DFT results

r2SCAN meta-GGA run on CrNiIr2 (Pmmm) finished: lightness in the CIE L*a*b* color space = 86, a* value = 1, b* (CIELAB color) = 2, colour coordinate C* (CIELAB) = 2
r²SCAN+U run on Cr1 Mg1 O12 P4 (No. 15) finished: effective mass of electrons = 2.20 m_e